First-principles data

## Ti3As2Se (#194)
DFT (r2SCAN) results
formation energy per atom: -1.10 eV/atom

## ordered In0.5Al0.5Sb (#122)
HSEsol results
formation energy per atom: -0.23 eV/atom

## Ge5B2O7Te6 (#5)
DFT (PBE) results
formation energy per atom: -1.03 eV/atom

## Cs2Ag2TiTe4 (#132)
DFT (PBE) results
formation energy per atom: -0.75 eV/atom

## CsZnSbTeSe2 (#36)
DFT (r2SCAN) results
formation energy per atom: -0.76 eV/atom

## ScCoSi2 (#62)
DFT (r2SCAN) results
formation energy per atom: -0.68 eV/atom

## CsCdScS3 (#160)
DFT (r2SCAN) results
formation energy per atom: -1.56 eV/atom

## SrPtIn2 (Cmcm)
DFT (PBE) results
formation energy per atom: -0.67 eV/atom